crystal, space group, theory, remark, formation energy referenced to the Fm-3m phases of Fe3Ge and Fe3Si [meV per atom]
Fe12Si3Ge, Pm-3m, TM, doubtful: it includes the strain energy of another functional's geometry, 1.889